Computed values

Calculations on the Ca-Mg-Cu compound Ca3MgCu [P21/m, no. 11] with r²SCAN yield a color coordinate L* of 90, a CIELAB red-green coordinate a* of -1, a CIELAB b* of 8 and a chroma (C*ab) of 8.